Relaxed structures from a DFT study of interstitial H near the interface of orthorhombic Hf0.5Zr0.5O2(100) on amorphous Al2O3

They can include metastable forms and reference structures, such as a clean host or a free molecule. Learned potentials proposed many of the starting structures, and made any amorphous part.

A periodic cell (Al54HHf25O181Zr25, charge -1), relaxed in r2SCAN:
286
Lattice="11.3069 0 0 0.0483 11.343 0 0 0 24.4208" pbc="T T T"
O 7.128 3.957 0.014
O 6.227 1.593 0.085
O 3.609 8.203 0.053
O 4.439 10.86 0.122
O 1.392 3.43 0.168
O 4.71 4.492 0.211
O 8.645 6.12 0.162
O 7.629 8.695 0.161
O 10.095 10.116 0.369
O 9.017 2.185 0.492
O 11.151 6.465 0.52
O 1.793 10.998 0.539
Zr 6.437 11.072 0.893
Zr 4.151 6.424 1.021
Zr 1.916 1.659 1.125
Zr 8.878 4.249 1.131
Zr 11.099 8.35 1.21
Hf 5.545 3.039 1.444
Hf 1.09 5.083 1.41
Hf 3.25 9.723 1.418
Hf 9.884 0.621 1.527
Hf 7.571 7.203 1.523
O 3.787 1.847 1.803
O 8.171 10.962 1.961
O 10.661 4.046 2.067
O 1.544 8.586 2.061
O 5.925 6.183 2.252
O 9.469 7.907 2.44
O 5.103 10.188 2.445
O 0.417 1.143 2.486
O 7.312 3.406 2.544
O 2.818 5.641 2.51
O 6.064 1.21 2.693
O 3.867 7.996 2.71
O 1.638 3.398 2.781
O 8.378 5.66 2.797
O 10.588 10.266 2.847
O 0.395 6.371 3.124
O 7.114 8.536 3.119
O 2.653 10.93 3.114
O 9.398 1.76 3.214
O 4.888 3.93 3.217
Zr 4.355 0.629 3.702
Zr 8.818 9.66 3.703
Zr 11.152 2.891 3.772
Zr 2.122 7.422 3.777
Zr 6.59 5.123 3.859
Hf 7.558 1.833 4.057
Hf 3.081 4.079 4.101
Hf 9.892 6.366 4.072
Hf 5.331 8.648 4.069
Hf 0.817 10.891 4.084
O 3.181 2.011 4.621
O 0.945 8.852 4.643
O 7.721 11.109 4.624
O 10.005 4.33 4.663
O 5.444 6.611 4.706
O 0.156 1.269 5.124
O 2.421 5.815 5.127
O 9.219 8.091 5.097
O 4.694 10.38 5.11
O 6.944 3.518 5.183
O 5.804 1.293 5.369
O 1.316 3.543 5.407
O 8.096 5.826 5.383
O 3.555 8.122 5.373
O 10.365 10.366 5.424
O 8.845 2.009 5.829
O 4.352 4.279 5.843
O 11.13 6.556 5.821
O 6.622 8.841 5.807
O 2.092 11.068 5.834
Zr 1.956 1.777 6.402
Zr 8.749 4.074 6.411
Zr 4.23 6.357 6.406
Zr 11.009 8.625 6.4
Zr 6.511 10.892 6.385
Hf 9.983 0.605 6.718
Hf 5.5 2.861 6.741
Hf 0.968 5.132 6.723
Hf 7.767 7.413 6.71
Hf 3.265 9.684 6.737
O 3.79 1.696 7.299
O 10.588 3.966 7.302
O 6.085 6.241 7.255
O 1.543 8.566 7.294
O 8.321 10.804 7.309
O 0.457 1.094 7.736
O 2.735 5.644 7.717
O 7.264 3.395 7.769
O 9.526 7.936 7.768
O 5.051 10.187 7.8
O 6.152 1.137 8.041
O 8.458 5.656 7.995
O 3.907 7.94 8.004
O 10.654 10.186 8.03
O 1.618 3.372 8.058
O 9.401 1.747 8.489
O 4.898 3.959 8.496
O 0.379 6.269 8.46
O 7.164 8.493 8.459
O 2.688 10.789 8.502
Zr 6.627 5.146 9.02
Zr 2.126 7.367 9.016
Zr 4.394 0.565 9.053
Zr 11.111 2.849 9.057
Zr 8.846 9.697 9.086
Hf 0.827 10.8 9.297
Hf 7.607 1.838 9.424
Hf 3.1 3.99 9.372
Hf 9.886 6.377 9.359
Hf 5.386 8.563 9.411
O 5.367 6.521 9.834
O 3.19 1.949 9.943
O 0.928 8.79 9.917
O 10.059 4.348 9.999
O 7.706 11.157 9.974
O 0.19 1.168 10.308
O 2.441 5.71 10.252
O 7.01 3.569 10.364
O 9.3 8.096 10.422
O 4.739 10.312 10.517
O 8.057 5.874 10.557
O 10.3 10.419 10.634
O 5.731 1.333 10.729
O 1.301 3.459 10.731
O 3.518 8.046 10.675
O 6.785 8.877 11.012
O 8.883 1.999 11.174
O 4.354 4.211 11.236
O 11.119 6.587 11.192
O 2.106 10.891 11.196
Zr 1.871 1.53 11.541
Zr 8.616 4.15 11.67
Zr 4.097 6.26 11.655
Zr 11.062 8.74 11.661
Zr 6.511 10.847 11.718
Hf 0.797 5.032 11.906
Hf 7.876 7.406 11.975
Hf 3.39 9.522 12.131
Hf 10.002 0.589 12.178
Hf 5.324 2.72 12.235
O 5.902 6.829 12.353
O 10.441 4.097 12.667
O 2.343 5.92 12.746
O 8.44 10.661 12.71
O 3.412 1.943 12.778
O 1.505 8.518 12.806
O 0.375 1.615 12.942
O 7.086 3.379 12.988
O 8.311 5.696 13.12
O 9.667 8.066 13.128
O 11.12 10.34 13.117
O 6.105 0.907 13.233
O 5.199 9.78 13.19
O 3.813 7.689 13.455
O 7.376 8.251 13.84
O 9.406 1.946 13.918
O 1.35 3.856 13.892
Al 5.621 7.791 13.919
O 2.864 10.439 13.906
Al 10.95 2.948 13.956
O 4.406 3.772 14.127
Al 2.103 7.152 14.079
Al 8.658 9.499 14.094
Al 2.873 2.884 14.193
Al 1.198 9.902 14.217
Al 7.905 2.716 14.384
O 0.301 6.356 14.476
Al 10.169 7.345 14.746
Al 7.677 5.724 14.772
O 5.922 6.063 14.795
Al 6.381 0.334 14.87
Al 4.194 9.948 15.039
Al 4.474 5.144 15.196
O 2.747 5.763 15.347
O 1.593 8.421 15.318
O 7.758 10.549 15.265
O 8.095 4.124 15.445
Al 0.945 4.932 15.397
O 10.021 9.047 15.383
O 6.967 1.825 15.524
O 5.255 8.523 15.517
O 2.285 2.117 15.563
O 10.79 3.832 15.591
O 0.752 10.983 15.631
O 8.904 6.606 15.74
O 5.042 11.327 15.825
Al 1.617 0.906 16.533
O 3.205 9.964 16.536
Al 10.98 9.972 16.574
Al 9.372 3.941 16.696
O 4.438 4.829 16.938
Al 2.206 8.665 17.023
Al 8.167 10.291 16.968
Al 6.057 8.15 17.065
Al 7.307 1.987 17.223
O 1.135 5.201 17.207
O 9.056 2.297 17.341
O 7.813 8.618 17.333
Al 2.902 5.612 17.431
O 6.617 6.446 17.431
O 9.769 10.886 17.416
Al 4.311 10.993 17.531
O 7.243 0.285 17.742
Al 8.527 6.882 17.672
O 3.106 7.324 17.674
O 0.418 1.351 17.781
O 0.659 9.171 17.79
O 2.785 0.682 17.861
Al 5.909 4.855 17.929
O 6.43 3.212 17.975
O 8.978 5.073 17.99
O 5.306 9.44 17.975
O 10.296 7.157 18.249
Al 10.058 1.131 18.319
Al 0.189 5.861 18.565
O 5.037 0.257 19.071
Al 1.626 1.1 19.185
O 3.095 5.341 19.255
Al 11.335 8.344 19.292
O 1.202 7.003 19.432
Al 6.895 0.104 19.465
O 2.975 9.191 19.479
Al 3.039 7.276 19.64
O 1.682 2.862 19.746
O 5.82 4.971 19.691
O 7.958 6.814 19.721
Al 4.896 9.322 19.703
O 10.215 2.185 19.803
O 10.847 4.776 19.781
O 4.945 7.525 19.82
O 8.871 0.24 19.885
Al 9.031 5.16 19.957
O 0.517 11.192 19.969
O 9.807 8.92 20.116
Al 3.066 3.899 20.228
O 4.448 2.828 20.306
O 8.103 3.732 20.313
Al 6.256 6.511 20.34
O 6.846 1.63 20.357
Al 0.103 3.256 20.422
Al 6.267 3.382 20.428
O 6.546 10.012 20.356
O 2.746 0.538 20.515
Al 4.417 1.079 20.48
Al 8.619 2.023 20.625
Al 2.061 10.206 20.69
Al 10.263 10.591 20.651
O 0.792 8.938 20.964
Al 8.909 7.705 21.125
H 4.351 9.591 21.172
O 9.321 6.008 21.569
O 3.059 7.242 21.769
O 2.549 4.335 21.924
O 5.018 0.37 22.015
O 0.233 2.808 22.127
O 6.376 6.295 22.084
O 7.782 8.681 22.067
Al 6.304 10.306 22.094
O 6.211 3.531 22.253
O 8.741 2.079 22.398
O 0.498 6.353 22.438
Al 0.306 8.111 22.418
O 10.282 10.586 22.4
O 2.683 10.152 22.452
Al 2.179 5.96 22.622
Al 3.711 8.655 22.683
Al 1.806 3.038 22.918
O 9.907 7.987 22.916
O 5.436 8.973 22.892
Al 3.611 0.175 23.101
Al 6.677 7.779 23.177
Al 7.26 2.497 23.344
Al 10.08 6.019 23.29
O 2.728 1.646 23.392
Al 10.197 2.484 23.411
Al 6.056 4.987 23.389
Al 8.874 9.593 23.398
O 7.456 10.879 23.371
O 10.048 4.239 23.767
O 0.811 8.949 23.844
Al 0.278 10.697 23.795
O 11.165 1.115 24.207
O 2.439 5.846 24.359
O 5.986 6.672 24.375

A periodic cell (Al54HHf25O181Zr25, net moment 1 μB), relaxed in r2SCAN:
286
Lattice="11.3069 0 0 0.0483 11.343 0 0 0 24.4208" pbc="T T T"
O 6.134 1.605 0.095
O 6.837 4.029 0.129
O 2.389 5.783 0.084
O 8.621 6.078 0.137
O 3.598 8.193 0.082
O 7.614 8.689 0.123
O 4.461 10.784 0.094
O 1.331 3.39 0.162
O 8.836 2.186 0.446
O 10.087 10.077 0.39
O 11.108 6.42 0.533
O 1.78 10.997 0.539
Zr 6.403 11.104 0.931
Zr 4.147 6.408 1.03
Zr 1.892 1.658 1.149
Zr 8.826 4.244 1.125
Zr 11.093 8.296 1.206
Hf 1.066 5.051 1.469
Hf 7.532 7.175 1.492
Hf 3.229 9.731 1.452
Hf 9.844 0.61 1.558
Hf 5.571 2.99 1.574
O 3.764 1.806 1.84
O 8.142 10.941 1.964
O 10.591 4.005 2.058
O 1.535 8.572 2.062
O 5.902 6.064 2.203
O 9.457 7.909 2.433
O 0.399 1.132 2.505
O 5.073 10.212 2.469
O 7.331 3.385 2.607
O 2.819 5.63 2.58
O 6.053 1.216 2.718
O 3.874 7.985 2.701
O 1.604 3.393 2.797
O 8.353 5.667 2.79
O 10.539 10.299 2.865
O 0.377 6.36 3.123
O 7.073 8.503 3.089
O 2.629 10.908 3.136
O 9.375 1.742 3.218
O 4.89 3.88 3.307
Zr 4.321 0.63 3.739
Zr 8.783 9.64 3.701
Zr 11.12 2.881 3.792
Zr 2.121 7.415 3.785
Zr 6.582 5.127 3.89
Hf 7.558 1.834 4.118
Hf 3.058 4.089 4.134
Hf 9.869 6.368 4.075
Hf 5.314 8.657 4.085
Hf 0.784 10.888 4.107
O 3.145 2.007 4.635
O 0.92 8.843 4.636
O 7.7 11.101 4.627
O 9.977 4.327 4.662
O 5.421 6.612 4.689
O 0.131 1.275 5.145
O 9.2 8.095 5.097
O 4.677 10.388 5.134
O 6.932 3.532 5.224
O 2.396 5.828 5.162
O 5.793 1.299 5.386
O 1.297 3.55 5.418
O 8.088 5.835 5.386
O 3.545 8.129 5.37
O 10.359 10.364 5.443
O 8.835 2.011 5.843
O 11.102 6.55 5.825
O 6.612 8.842 5.801
O 2.07 11.071 5.846
O 4.322 4.286 5.872
Zr 1.943 1.786 6.42
Zr 8.744 4.09 6.433
Zr 4.219 6.366 6.421
Zr 11.005 8.621 6.407
Zr 6.502 10.896 6.404
Hf 9.982 0.604 6.74
Hf 0.962 5.144 6.74
Hf 7.763 7.423 6.72
Hf 3.253 9.695 6.749
Hf 5.491 2.874 6.766
O 3.783 1.703 7.303
O 10.581 3.973 7.31
O 6.081 6.244 7.252
O 1.539 8.564 7.291
O 8.315 10.809 7.313
O 2.736 5.653 7.739
O 0.455 1.102 7.759
O 7.267 3.404 7.797
O 9.522 7.947 7.774
O 5.048 10.195 7.811
O 6.148 1.149 8.049
O 8.453 5.671 7.999
O 3.905 7.952 8.004
O 10.652 10.196 8.043
O 1.61 3.385 8.066
O 9.401 1.754 8.5
O 4.899 3.968 8.51
O 0.377 6.286 8.464
O 7.161 8.507 8.457
O 2.685 10.795 8.509
Zr 6.625 5.16 9.033
Zr 2.127 7.384 9.025
Zr 4.389 0.58 9.061
Zr 11.107 2.861 9.073
Zr 8.845 9.712 9.096
Hf 0.824 10.824 9.313
Hf 7.605 1.86 9.436
Hf 3.095 4.012 9.379
Hf 9.886 6.394 9.364
Hf 5.387 8.584 9.415
O 5.368 6.54 9.832
O 3.188 1.967 9.94
O 0.935 8.811 9.92
O 10.058 4.366 10
O 7.716 11.179 9.976
O 0.19 1.191 10.336
O 2.436 5.732 10.266
O 6.995 3.588 10.395
O 9.31 8.115 10.43
O 4.747 10.332 10.524
O 8.062 5.894 10.559
O 10.308 10.439 10.642
O 5.738 1.349 10.725
O 1.309 3.481 10.74
O 3.527 8.067 10.675
O 6.797 8.899 11.009
O 8.89 2.027 11.18
O 4.359 4.24 11.23
O 11.125 6.608 11.195
O 2.114 10.917 11.201
Zr 1.891 1.557 11.556
Zr 8.634 4.176 11.678
Zr 4.113 6.281 11.655
Zr 11.074 8.763 11.663
Zr 6.529 10.872 11.719
Hf 0.818 5.063 11.91
Hf 7.897 7.433 11.975
Hf 3.404 9.55 12.123
Hf 10.022 0.625 12.182
Hf 5.364 2.759 12.212
O 5.923 6.848 12.35
O 10.466 4.126 12.671
O 8.459 10.688 12.709
O 3.45 1.987 12.764
O 2.366 5.943 12.751
O 1.521 8.547 12.802
O 0.4 1.644 12.961
O 7.111 3.416 12.996
O 8.341 5.731 13.117
O 9.695 8.098 13.149
O 11.129 10.369 13.123
O 6.142 0.941 13.226
O 5.217 9.814 13.193
O 3.833 7.724 13.448
O 7.402 8.284 13.837
O 9.431 1.985 13.928
O 1.387 3.884 13.916
Al 5.646 7.815 13.901
O 2.882 10.466 13.903
Al 10.979 2.987 13.965
O 4.437 3.835 14.127
Al 2.127 7.178 14.067
Al 8.697 9.527 14.09
Al 2.922 2.925 14.184
Al 1.214 9.932 14.202
Al 7.925 2.747 14.389
O 0.332 6.382 14.48
Al 7.705 5.767 14.764
O 5.954 6.109 14.809
Al 10.207 7.377 14.761
Al 6.422 0.361 14.858
Al 4.235 9.97 15.006
Al 4.499 5.195 15.21
O 1.597 8.442 15.302
O 7.808 10.586 15.269
O 8.108 4.167 15.433
Al 0.996 4.974 15.414
O 2.785 5.839 15.361
O 10.059 9.077 15.415
O 6.986 1.852 15.527
O 5.295 8.549 15.494
O 2.391 2.119 15.552
O 10.829 3.885 15.599
O 0.794 10.997 15.635
O 8.939 6.63 15.747
O 5.083 11.34 15.81
Al 1.692 0.916 16.497
O 3.261 9.947 16.524
Al 11.045 9.986 16.6
Al 9.392 4.016 16.663
O 4.472 4.901 16.963
Al 6.144 8.171 16.998
Al 2.236 8.652 16.961
Al 8.239 10.329 16.965
Al 7.332 2.016 17.221
O 1.204 5.236 17.23
O 9.087 2.353 17.262
O 7.881 8.656 17.33
O 9.84 10.929 17.45
Al 2.953 5.671 17.503
O 6.662 6.489 17.452
Al 4.361 11.012 17.494
O 0.5 1.406 17.727
Al 8.591 6.916 17.694
O 7.324 0.315 17.762
O 2.813 0.643 17.849
O 3.117 7.395 17.787
O 0.751 9.2 17.824
Al 5.958 4.89 17.933
O 5.363 9.432 17.929
O 6.456 3.243 17.968
O 9.003 5.104 17.99
Al 10.144 1.238 18.161
O 10.374 7.172 18.233
Al 0.246 5.865 18.594
O 5.075 0.303 19.007
Al 1.665 1.09 19.163
O 3.132 5.357 19.324
Al 0.067 8.358 19.311
Al 6.913 0.102 19.474
O 1.229 7.014 19.496
Al 4.997 9.25 19.611
O 10.189 2.082 19.747
O 1.672 2.834 19.709
O 10.881 4.715 19.742
O 5.909 5.002 19.701
O 8.059 6.859 19.692
Al 3.055 7.268 19.783
O 3.223 9.232 19.828
Al 9.086 5.14 19.942
O 5.008 7.512 19.908
O 0.548 11.201 19.982
O 8.74 0.146 20.084
O 9.856 8.925 20.124
O 6.8 1.644 20.336
O 4.468 2.873 20.34
O 8.167 3.697 20.282
Al 3.031 3.875 20.253
Al 6.392 6.543 20.297
Al 4.472 1.112 20.442
Al 0.082 3.177 20.393
Al 6.314 3.4 20.423
O 6.414 10.019 20.364
O 2.787 0.571 20.509
Al 8.594 1.959 20.633
Al 2.06 10.268 20.748
Al 10.256 10.607 20.67
O 0.84 8.954 20.988
Al 8.969 7.72 21.169
O 9.411 5.997 21.534
O 2.994 7.257 21.787
O 2.351 4.226 21.884
O 5.027 0.331 21.973
O 6.652 6.398 22.034
O 0.141 2.677 22.097
O 7.823 8.803 22.051
Al 6.355 10.328 22.11
O 6.366 3.563 22.245
H 4.497 6.174 22.34
O 8.69 2.029 22.398
Al 0.381 8.046 22.418
O 2.797 10.141 22.415
O 10.303 10.602 22.427
O 0.595 6.299 22.521
O 5.34 8.914 22.587
Al 2.317 5.828 22.721
Al 3.613 8.61 22.792
Al 1.696 2.943 22.907
O 9.941 7.967 22.881
O 4.352 5.457 22.979
Al 3.656 0.18 23.1
Al 6.682 7.851 23.145
Al 6.133 5.088 23.213
Al 10.128 5.974 23.276
O 2.702 1.609 23.402
Al 10.126 2.433 23.394
Al 7.275 2.504 23.443
Al 8.892 9.616 23.408
O 7.426 10.895 23.43
O 9.979 4.188 23.746
O 0.835 8.942 23.838
Al 0.249 10.681 23.832
O 11.08 1.107 24.268
O 6.016 6.724 24.37

A periodic cell (Al54HHf25O181Zr25, charge +1), relaxed in HSE06:
286
Lattice="11.3069 0 0 0.0483 11.343 0 0 0 24.4208" pbc="T T T"
O 6.243 1.471 0.147
O 7.026 3.901 0.115
O 8.502 6.228 0.096
O 3.586 8.176 0.119
O 4.466 10.743 0.095
O 1.344 3.382 0.159
O 6.842 8.606 0.294
O 10.057 10.054 0.328
O 4.532 4.248 0.391
O 8.926 2.199 0.455
O 11.057 6.464 0.51
O 1.783 10.985 0.543
Zr 6.419 10.915 0.933
Zr 1.895 1.645 1.146
Zr 8.81 4.298 1.133
Zr 4.099 6.37 1.051
Zr 11.114 8.333 1.218
Hf 1.035 5.05 1.42
Hf 5.535 2.889 1.55
Hf 3.244 9.713 1.472
Hf 9.846 0.615 1.553
Hf 7.633 7.325 1.605
O 3.75 1.737 1.872
O 10.59 4.014 2.046
O 5.99 6.214 2.031
O 8.163 10.899 1.962
O 1.536 8.573 2.061
O 9.47 7.959 2.433
O 0.403 1.141 2.487
O 2.76 5.622 2.511
O 5.073 10.168 2.49
O 7.318 3.393 2.591
O 3.847 7.96 2.725
O 6.042 1.174 2.786
O 1.593 3.396 2.776
O 8.379 5.672 2.787
O 10.574 10.29 2.833
O 0.361 6.386 3.085
O 2.636 10.891 3.144
O 9.377 1.735 3.207
O 4.887 3.967 3.224
O 7.134 8.559 3.207
Zr 4.323 0.6 3.764
Zr 11.124 2.876 3.777
Zr 6.583 5.114 3.819
Zr 2.102 7.408 3.79
Zr 8.84 9.687 3.771
Hf 7.548 1.838 4.116
Hf 3.061 4.073 4.113
Hf 9.891 6.352 4.109
Hf 5.313 8.639 4.101
Hf 0.804 10.886 4.107
O 3.182 2.017 4.633
O 5.429 6.578 4.631
O 0.937 8.845 4.643
O 10.01 4.332 4.665
O 7.741 11.117 4.664
O 0.143 1.276 5.123
O 2.408 5.814 5.115
O 9.227 8.096 5.108
O 4.688 10.374 5.144
O 6.922 3.559 5.183
O 5.814 1.287 5.411
O 1.31 3.537 5.404
O 8.096 5.831 5.368
O 3.56 8.106 5.378
O 10.366 10.362 5.426
O 8.846 2.041 5.83
O 4.322 4.285 5.844
O 11.136 6.565 5.813
O 6.6 8.839 5.828
O 2.092 11.085 5.835
Zr 1.948 1.781 6.412
Zr 8.736 4.091 6.42
Zr 4.226 6.345 6.401
Zr 11.009 8.624 6.415
Zr 6.505 10.887 6.42
Hf 9.974 0.617 6.734
Hf 0.964 5.129 6.734
Hf 7.763 7.417 6.721
Hf 5.483 2.873 6.757
Hf 3.258 9.685 6.756
O 6.073 6.253 7.235
O 3.774 1.72 7.311
O 10.572 3.991 7.306
O 1.534 8.584 7.298
O 8.315 10.825 7.324
O 0.452 1.115 7.731
O 2.735 5.668 7.703
O 7.261 3.409 7.76
O 9.531 7.95 7.769
O 5.048 10.201 7.814
O 8.443 5.675 7.987
O 3.898 7.952 8.004
O 10.648 10.204 8.028
O 6.136 1.15 8.054
O 1.606 3.394 8.057
O 9.407 1.767 8.48
O 4.903 3.986 8.491
O 0.387 6.293 8.45
O 7.176 8.514 8.459
O 2.691 10.81 8.498
Zr 6.627 5.156 9.017
Zr 2.127 7.379 9.011
Zr 4.388 0.577 9.06
Zr 11.107 2.861 9.054
Zr 8.851 9.708 9.091
Hf 0.828 10.813 9.303
Hf 7.609 1.847 9.425
Hf 3.104 3.999 9.374
Hf 9.89 6.39 9.357
Hf 5.39 8.575 9.411
O 5.389 6.536 9.829
O 3.207 1.968 9.948
O 0.947 8.809 9.922
O 10.079 4.367 9.996
O 7.729 11.169 9.983
O 2.458 5.732 10.241
O 0.206 1.193 10.301
O 7.032 3.592 10.346
O 9.309 8.117 10.422
O 8.075 5.886 10.546
O 4.751 10.334 10.518
O 10.32 10.432 10.632
O 5.75 1.346 10.722
O 1.316 3.479 10.722
O 3.539 8.06 10.666
O 6.788 8.899 11.01
O 8.901 2.029 11.161
O 4.369 4.24 11.223
O 11.132 6.616 11.175
O 2.119 10.926 11.193
Zr 1.879 1.558 11.535
Zr 4.108 6.279 11.641
Zr 8.632 4.162 11.653
Zr 11.069 8.757 11.652
Zr 6.523 10.862 11.706
Hf 0.808 5.059 11.886
Hf 7.881 7.419 11.963
Hf 3.397 9.541 12.117
Hf 10.013 0.617 12.176
Hf 5.332 2.738 12.219
O 5.908 6.84 12.349
O 10.459 4.133 12.652
O 2.355 5.939 12.732
O 8.445 10.688 12.711
O 3.419 1.99 12.76
O 1.512 8.547 12.789
O 0.389 1.649 12.93
O 7.103 3.39 12.962
O 8.326 5.713 13.095
O 9.685 8.094 13.134
O 11.122 10.361 13.113
O 6.11 0.917 13.215
O 5.213 9.794 13.191
O 3.82 7.711 13.432
O 7.397 8.261 13.834
O 9.43 1.986 13.903
Al 10.97 2.991 13.94
O 1.371 3.884 13.911
Al 5.632 7.821 13.888
O 2.88 10.452 13.899
Al 2.112 7.176 14.048
O 4.415 3.826 14.122
Al 8.681 9.515 14.079
Al 2.898 2.92 14.183
Al 1.209 9.929 14.19
Al 7.919 2.734 14.359
O 0.317 6.389 14.479
Al 7.689 5.754 14.734
Al 10.185 7.371 14.745
Al 6.41 0.333 14.841
O 5.942 6.1 14.818
Al 4.222 9.959 15.008
Al 4.478 5.191 15.193
O 1.591 8.443 15.287
O 7.793 10.561 15.267
O 8.09 4.152 15.41
Al 0.972 4.975 15.4
O 2.762 5.832 15.36
O 10.04 9.068 15.408
O 7.01 1.813 15.499
O 2.375 2.112 15.55
O 5.27 8.532 15.491
O 10.811 3.884 15.581
O 0.793 10.995 15.635
O 8.922 6.61 15.738
O 5.084 11.32 15.816
Al 1.704 0.905 16.504
O 3.243 9.956 16.531
Al 9.375 4.004 16.634
Al 11.029 9.987 16.579
O 4.442 4.89 16.946
Al 2.216 8.655 16.944
Al 6.125 8.156 16.989
Al 8.227 10.314 16.958
Al 7.344 1.985 17.191
O 1.173 5.231 17.227
O 9.092 2.344 17.259
O 7.865 8.635 17.313
O 9.832 10.93 17.445
Al 2.925 5.672 17.471
O 6.627 6.476 17.5
Al 4.364 10.991 17.499
O 0.516 1.412 17.741
Al 8.584 6.904 17.662
O 7.313 0.297 17.775
O 3.081 7.393 17.775
O 0.724 9.191 17.806
O 2.839 0.665 17.86
O 6.457 3.216 17.901
Al 5.929 4.838 17.895
O 5.353 9.411 17.926
O 9.002 5.084 17.98
Al 10.154 1.243 18.162
O 10.355 7.162 18.239
Al 0.233 5.865 18.594
O 5.066 0.2 19.072
Al 1.686 1.115 19.169
O 3.111 5.359 19.303
Al 0.047 8.354 19.285
Al 6.931 0.086 19.496
O 1.21 7.017 19.498
O 8.066 6.856 19.649
Al 5.003 9.285 19.623
O 10.18 2.125 19.749
O 5.869 4.951 19.669
O 1.672 2.863 19.758
O 10.851 4.758 19.794
Al 3.051 7.272 19.752
O 3.22 9.226 19.835
Al 9.053 5.133 19.901
O 4.981 7.521 19.874
O 0.565 11.226 19.956
O 8.767 0.175 20.079
Al 6.354 6.532 20.131
O 9.825 8.944 20.117
Al 3.057 3.892 20.245
O 6.799 1.64 20.347
O 4.454 2.837 20.329
O 8.115 3.724 20.344
Al 0.072 3.204 20.41
O 6.496 9.967 20.369
O 2.785 0.574 20.53
Al 4.479 1.076 20.474
Al 6.271 3.386 20.486
Al 8.59 1.978 20.64
Al 10.297 10.632 20.613
Al 2.07 10.269 20.74
O 0.812 8.983 20.947
Al 8.907 7.762 21.14
O 9.229 6.003 21.59
O 2.954 7.199 21.798
H 7.711 5.989 21.901
O 6.76 6.331 21.873
O 5.04 0.254 21.981
O 2.531 4.29 21.952
O 0.2 2.785 22.128
Al 6.359 10.217 22.126
O 7.754 8.709 22.183
O 6.192 3.457 22.321
O 8.737 2.058 22.406
O 0.436 6.335 22.434
Al 0.335 8.103 22.377
O 2.766 10.107 22.423
O 10.358 10.642 22.371
O 5.254 8.841 22.459
Al 2.107 5.894 22.646
O 9.913 8.042 22.809
Al 3.563 8.544 22.809
Al 1.789 2.97 22.921
Al 3.656 0.131 23.106
Al 6.447 7.697 23.15
Al 9.004 9.709 23.232
Al 10.045 6.04 23.309
O 2.729 1.589 23.403
Al 10.177 2.496 23.427
O 7.494 10.789 23.426
Al 7.35 2.411 23.504
Al 5.748 4.663 23.554
O 9.959 4.263 23.776
O 5.396 6.378 23.809
O 0.815 8.934 23.823
Al 0.29 10.695 23.831
O 11.111 1.1 24.248
O 2.367 5.823 24.377
